{"compound": "In3La2Pt4Sn", "space_group": "P-4m2, No. 115", "method": "r²SCAN", "cell volume per atom [A^3/atom]": 22.9}